First-principles data

With band alignment in G0W0 (on r²SCAN's bands), we obtain for the (010) face of indium germanate (In₂Ge₂O₇) (P2₁/c, no. 14) (remark: about 0.5 eV more on a face of like energy) a G0W0 ionization potential of 9.59 eV and a one-shot GW electron affinity at the most stable facet of 5.13 eV.
Calculations on LaB₂C₂ (P4/mbm, no. 127) with r²SCAN+rVV10 yield a calculated band gap E_g of 0.00 eV.
With QSGW with the vertex, we obtain for CuAlP₂Se₆ (R3, no. 146) a quasiparticle band gap from QSGW including vertex corrections of 2.50 eV and an E_g^dir (QSGW + vertex) of 2.55 eV.
With r²SCAN, we obtain for NaGdZn₆Ni₈(CN)₃₂ (I-4, no. 82) a formation enthalpy of 0.14 eV/atom.
With r²SCANh, we obtain for Cu₂HgSnSe₃S (Cm, no. 8) a calculated E_g (direct) of 0.35 eV, a theoretical density of 6.27 g/cm3 and an energy above the convex hull of competing phases of 4 meV atom⁻¹.
With r²SCAN, we obtain for TiFe40Zn7 (P-42m) a bulk modulus B of 163 GPa.
Calculations on Li₃InN₂ (Ia-3, no. 206) with r²SCAN yield a bulk modulus B of 95 GPa.
Calculations on Ba₁₅GdMnSc₁₅O₄₀ (P1, no. 1) with r²SCAN (remark: the magnetic order is undecided) yield a largest local moment of 6.85 Bohr magnetons, a saturation magnetization of 0.02 T and an energy by which FM order is favored over the best competing order of -1 meV per magnetic atom.
Calculations on Sc2V2C3 (C2/m) with r²SCAN yield a total magnetic moment per atom of 0.00 μB/atom.
Calculations on Ag₃₀Cu₄Te₃I₃₂ (P2, no. 3) with r²SCAN+rVV10 (remark: the magnetic order is undecided) yield a largest local moment of 0.07 Bohr magnetons, a saturation magnetization of 0.00 T, an absolute DOS spin polarization at E_F of 12 % and an energy by which FM order is favored over the best competing order of -5 meV per magnetic atom.
Calculations on TlSbSe2 (C2/m) with r²SCAN+rVV10 yield a total magnetic moment per atom of 0.00 μB/atom.
With r²SCAN, we obtain for the (100) face of SrRuGe₃ (I4mm, no. 107) (remark: on (100), with the saddle 0.73 eV below the gas) a dissociative adsorption barrier of gas-phase H₂ (r2SCAN) of 0 eV.
With DD-r²SCANH, we obtain for LiSiB6 (Cmce) an energy by which the lowest direct gap exceeds the band gap with the DD-r2SCANH functional of 0.58 eV.
With r²SCAN, we obtain for CoNi7 (P21/m) a modulus of rigidity of 86 GPa and an elastic modulus of 227 GPa.
Calculations on Mg₇Zn₃O₁₀ (P-6m2, no. 187) with HSE yield a formation enthalpy of -2.37 eV/atom.
Calculations on HgZnGa₃As₃Se₂ (Cm, no. 8) with r²SCAN+rVV10 yield a formation enthalpy of -0.47 eV/atom.